Computed values

crystal	symmetry	case	method	result
orthorhombic AlCu5AgRh	Pmm2	-	optB88-vdW	electronic DOS in a window of about ±0.4 eV centered on the Fermi energy 0.447 states/eV per atom
trigonal Sn2Al3CoZr3	P31m	neutral Co on the Sn site (CoSn), supercell of 27 atoms	r2SCAN+rVV10	electronic DOS in a window of about ±0.4 eV centered on the Fermi energy 0.471 states/eV per atom; spin polarization near the Fermi level 14.89 %; total spin magnetic moment of the cell 4.639 Bohr magnetons; maximum local spin moment 1.200 Bohr magnetons